First-principles data

Q: What does r2SCAN+rVV10 give for a surface Ru atom (bonded to 6 Al and 4 Ru, and to Cl of the adsorbate; 0.1 Å above the adsorbate-free surface's top heavy atom; one of 4 alike) beside intact adsorbed Si2Cl6 on clean RuAl(110) (surface coverage 1.00 nm⁻²) (remark: at best metastable, as a reacted form is lower)?
A: The Ru-Al bond length (min) is 2.57 angstrom, the maximum Ru–Al bond length is 2.63 angstrom, the d$_{min}$(Ru–Ru) is 2.97 angstrom, the longest Ru-Ru bond distance is 3.04 angstrom and the Ru–Cl bond length to the adsorbate is 2.56 angstrom.